According to BEEF-vdW, a sulfur substitutional on tellurium (S_Te) in Cd2HgSe2Te (Imm2, orthorhombic) (substitution level 1/5) (remark: doubtful: it includes the strain energy of another functional's geometry) has a ΔE_sub of -0.29 eV. At the HSE level, the (100) surface of Ag2InBS4 (I-4) (11.1 Å film) shows a mean distance to the closest neighbouring atom of 2.128 Å, a film thickness (nucleus to nucleus) of 11.11 Å and a separation of the closest pair of atoms of 1.877 Å. According to r²SCAN, RuCu3Al4 (P4/mmm, tetragonal) has a density of states N(E) averaged over approximately EF ± 0.4 eV of 0.327 states/eV per atom. According to HSE, SrPb2Te2Se (C2/m, monoclinic) has a mass per unit volume of 6.861 g cm⁻³, a mean distance to the closest neighbouring atom of 3.194 Å, an a-axis lattice constant of 23.77 Å, a lattice parameter b of 4.565 Å, a lattice constant c of 7.909 Å and an angle β between the conventional lattice vectors a and c of 109.4 °.